Computed values

YAlGa (space group P-6m2) was studied in GAM (remark: doubtful: it relaxed to a cell whose proportions differ from the given one's by over 8%), where its Debye temperature from elastic wave velocities equals 485.6 K.
CdI2-type SiS2 (+1.5% [11-20] uniaxial strain) was studied in r²SCAN+D3(BJ), where its lowest optical-branch frequency at the BZ center (negative for an imaginary mode) equals 237.9 cm-1.
Zr2CaTeO8 (space group #65) (biaxial ε∥ = -3%, (001) plane) was studied in HSEsol, where its calculated minimum direct band gap equals 4.825 eV, its strain energy per atom equals 24.96 meV/atom and its avg. in-plane stress (+ = tension) equals -10.98 GPa.
Within PBEsol, TaNaCs2Te3Se (space group #8) is found to have a polycrystalline longitudinal elastic wave velocity vl of 2.022 km s⁻¹, a transverse acoustic velocity vT in polycrystalline form of 1.033 km s⁻¹ and a Debye temperature from elastic wave velocities of 101.9 K.
Within HISS+SOC, yttrium zirconium phosphide (Y2ZrP3) (space group #69) is found to have a mean atomic volume of 20.9 Å^3/atom.
Within r2SCAN, Y2PtPd intermetallic (space group #225) is found to have a ΔEf of -1.12 eV per atom.
SrBi2ZrO6 (space group R-3) was studied in r2SCAN (remark: doubtful), where its mh* (harmonic average over directions) equals 1.199 mₑ.
Within PBEsol, magnesium cadmium oxide (Mg4CdO5) (space group #87) is found to have an orientationally averaged refractive index in the long-wavelength limit of 1.938 and a birefringence Δn (ne − no) of 0.046.
Zr4AlAsN2 (space group P-6m2) was studied in PET-MAD-S 1.6 (machine-learned potential), where its bulk elastic modulus equals 144 GPa.
Within DD-r²SCANH+SOC, Zn3MgS3Se (space group #38) is found to have a calculated energy gap of 3.69 eV.
Within r2SCAN, barium tantalum oxide (Ba5Ta4O15) (space group #164) (uniaxial ε_[1-100] = +1.6%, ε⊥ = 0) is found to have a calculated minimum direct band gap of 3.618 eV.
Within WC, potassium yttrium sulfide (KYS2) (space group #166) ((11-20) biaxial strain, ε∥ = +2%, ε⊥ = 0) (remark: without LO-TO splitting) is found to have a highest-frequency Γ mode without LO–TO splitting of 264 cm-1.
Within r2SCAN, BaPtGa intermetallic (space group #187) is found to have a D(E) averaged from about 0.2 eV below to about 0.2 eV above EF of 0.745 states/eV per atom, an average Fermi velocity of 4.425 10⁵ m/s, an intraband plasma frequency ωp (isotropic average) of 4.431 eV, an in-plane Drude plasma frequency of 4.937 eV, a Drude plasma frequency for light polarized along c of 3.188 eV and a directionally averaged resistivity–mean free path product of 15.78 10⁻¹⁶ Ω m².
Within HSE12, lutetium silver oxide (Lu3AgO6) (space group #2) is found to have a lowest optical-branch frequency at the BZ center (negative for an imaginary mode) of 95.83 cm-1.
Within SevenNet-0+D3(BJ) (machine-learned potential), calcium oxide (CaO3) (space group #41) is found to have a mean atomic volume of 12.5 Å^3/atom.
Within r2SCAN, PbMg2SiP4 (space group #82) is found to have an electron effective mass of 0.36 mₑ.